Calculated properties

formula  case  functional  remark  result
Si(100)-(2×1), with one Cl on each dimer atom  etch step (*Si)2(*SiCl)SiCl + CF2(g) → (*Si)2SiCl-CF2-*SiCl (CF2 inserting into the Si-Si dimer bond), 1.18 nm² cell  HSE06-D3(BJ)//r2SCAN+rVV10  not checked against measurements  E_ads of the reactant (negative if bound) -0.10 eV; E(product) − E(separated reactants) -2.11 eV
clean Si(001)-(2×1) surface with a nearby Ge atom in the nearest equivalent top site without a bond to the reaction site  reaction SiH4(g) → SiH3* + H* (dissociative adsorption) at the two atoms of one dimer (bare Si and bare Si), surface supercell of 2.36 nm²  RPBE//r2SCAN+rVV10  not checked against measurements  reactant adsorption energy (negative if bound) 0.15 eV; energy of the product relative to the separated reactants -1.66 eV
OH-terminated α-cristobalite SiO₂(101) with 4.9 OH nm⁻² as single silanols  reaction O-SiH2(NEt2)* + NH2 → O-SiH2(NEtCHMe)* + NH3 (hydrogen abstraction by a radical; following O-H* + SiH2(NEt2)2 → O-SiH2(NEt2)* + HNEt2; the grafted Si is bonded to one O of the surface), simulation cell of area 1.63 nm²  r2SCAN+rVV10  not checked against measurements; no other adsorption site was searched  E_ads before reaction (negative = bound) -0.15 eV